First-principles data

According to SCAN+rVV10, KGeAs (P3m1, no. 156) has a hole eff. mass (directional harmonic avg.) of 0.290 m_0.

According to PBEsol, Rb$_{2}$KAt$_{3}$ (P$\bar{3}$m1, no. 164) has a hole eff. mass (directional harmonic avg.) of 0.834 m_0, a G$_{Hill}$ of 4.81 GPa, a VRH-averaged elastic modulus E of 12.50 GPa, an elastic stiffness coefficient c$_{11}$ of 16.55 GPa and an elastic stiffness coefficient c$_{12}$ of 5.72 GPa.

At the MS0 level, Sr$_{2}$Lu$_{2}$AgAuS$_{6}$ (Amm2, no. 38) shows a hole eff. mass (directional harmonic avg.) of 0.696 m_0.

According to PBEsol, CuAgGa$_{2}$Br$_{8}$ (C2, no. 5) (remark: doubtful) has a hole eff. mass (directional harmonic avg.) of 3.144 m_0.